gas-phase dissociation 4-MeC6H4NH2 → C7H8N (SMILES Cc1ccc([NH])cc1) + H, parent molecule: 4-methylaniline; CCSD(T)//ωB97X-D3(BJ) (remark: not checked against measurements); bond dissociation energy at 0 K: 3.83 eV
α-cristobalite SiO2(101) with 4.9 F per nm², etch step (*O)SiF3 + CHF3(g) → *OCHF2 + SiF4(g) (CHF3 breaking the last Si-O back bond; once the site has reacted with 2 HF), 1.63 nm² cell; transition-state theory on RPBE//r2SCAN+rVV10 (remark: r2SCAN+rVV10 missed its lab check on barriers); log base 10 of the number of barrier crossings per second per open site from the gas at 25 °C and 1 Torr: -54.9; log base 10 of the number of barrier crossings per second per open site from the gas at 250 °C and 1 Torr: -31.0; log base 10 of the number of barrier crossings per second per open site from the gas at 600 °C and 1 Torr: -18.1
(Ca, Zr)-codoped w-AlN with Ca on 8.33% and Zr on 8.33% of cation sites, film orientation (0001), +3% biaxial strain, Al40Ca4Zr4N48 simulation cell, one quasi-random structure; LDA (remark: the same calculation in r2SCAN+rVV10 missed its lab check); high-frequency dielectric constant perpendicular to the c axis: 5.10; high-frequency dielectric constant parallel to the c axis: 5.37
α-Al2O3 [R-3c], Sb on Al's site, charge -1, spin 1/2, about C3 symmetry, nucleus: Sb with 3 O at 2.08 Å, part of the defect and with the most spin; DD-PBE0 on HSE06 geometries; ¹²¹Sb nuclear quadrupole coupling constant: 1005 MHz; site spin magnetisation (Voronoi-cell integration): 0.543 electrons
an isolated pair of neutral Si and Lu atoms, lowest electronic state found, relative to the separate atoms; scalar-relativistic r2SCAN (remark: not checked against measurements); interatomic potential energy U(r) at r = 2 Å: -0.401 eV; interatomic potential energy U(r) at r = 2.2 Å: -1.857 eV
the reaction TiBr4* + AlCl2* → AlBrCl2* + TiBr3* on Al-terminated γ-TiAl(110); harmonic transition-state theory on RPBE//rev-vdW-DF2 (remark: may include the slab's own magnetism); log10 of the reverse rate coefficient in s⁻¹ per surface site at 300 °C, for unit coverages of the reacting species: 8.0
gaseous GaF2; PBE0-D3(BJ); interatomic distance between the central gallium atom and the fluorine atom of the ligand: 1.749 Å; intrinsic atomic orbital (IAO) charge of the central Ga atom: 1.08 e; atoms-in-molecules (AIM) charge of the central Ga atom: 1.41 e
gas-phase ion-pair formation e⁻ + VO(OMe)2 → VO(OMe)⁻ + OCH3⁺ (rearranged) + e⁻; r2SCAN-D4//ωB97X-D3(BJ) (remark: not checked against measurements); 0 K thermochemical limit for the reaction: 10.55 eV
p(2×1)-O/Mo(110) (0.5 ML, threefold hollow), C atom (in C4H9S; bonded to 2 H and 2 C; one of 2 alike) of reacted BuSH (split into C4H9S (on Mo) and H (on Mo)), areal coverage of 0.89 per square nanometer; r2SCAN on r2SCAN+rVV10 geometries (remark: other products may be lower); ground-state q_Bader(C): 0.04 e; max–min spread in initial-state C 1s chemical shifts among like atoms: 0.32 eV
reaction InFCl(g) → InF(g) + Cl(g); B2GP-PLYP-D3(BJ)//ωB97X-D3(BJ) (remark: not checked against measurements); bond dissociation energy at 0 K: 1.63 eV
product complex for the gas-phase ligand-exchange reaction TiCl4 + Zn(C2H5)2 → Ti(C2H5)Cl3 + Zn(C2H5)Cl, S = 0; PW6B95-D3(BJ)//ωB97X-D3(BJ) (remark: not checked against measurements); H(298 K) − ΣH(free reactants, 298 K): -72.0 kJ mol⁻¹
hexagonal SiC [#186], Cu_Si at a 90° Si-core Shockley partial on the (0001) basal plane, 4H polytype, Burgers vector 1/3⟨1-100⟩, line along ⟨11-20⟩, glide plane (0001), core structure: glide set, with the double-period reconstruction, one defect per 12.3 Å of line; r2SCAN; nearest-neighbor distance of Cu in bulk, q = -1: 1.99 Å; Löwdin partial charge of Cu in the bulk for the -1 charge state: 1.12 e; Hirshfeld μ(Cu), bulk site, charge state -1: 0.62 μB